Calculated properties

According to DFT-r2SCAN, AuCs4Se (I41/amd, tetragonal) has a reflection dip wavelength λ_dip of 400 nm and a reflectance at the local minimum of the reflection spectrum of 11 %.
At the DFT-r2SCAN level, SnCr4Nb (F-43m, cubic) shows a reflection dip wavelength λ_dip of 440 nm and a reflectance at the local minimum of the reflection spectrum of 56 %.
At the r²SCAN+rVV10 level, La5IrS4 (I4/mmm) shows a reflection dip wavelength λ_dip of 570 nm and a reflectance at the local minimum of the reflection spectrum of 24 %.
At the DFT-r2SCAN level, ZnPd9Nb2 (P4/mmm, tetragonal) shows a reflection dip wavelength λ_dip of 440 nm and a reflectance at the local minimum of the reflection spectrum of 59 %.